β-Si3N4(0001) with respective NH2 and NH surface densities of 6.0 and 6.0 nm⁻², reaction Ga-N-H* + BCl3 → Ga-N-BCl2* + HCl (next cycle's ligand exchange; following N-H* + GaMe3 → N-GaMe2* + CH4 and then N-GaMe2* + NH3 → N-GaMe(NH2)* + CH4 and then N-GaMe(NH2)* + NH3 → N-Ga(NH2)2* + CH4; the grafted Ga is bonded to one N and one NH2 of the surface), 1.50 nm² cell by r²SCAN+rVV10 -> B-N distance at the transition state (a bond that the reaction forms) 1.41 Å, N-H distance at the transition state (a bond that the reaction breaks) 2.00 Å, B-Cl distance at the transition state (a bond that the reaction breaks) 2.51 Å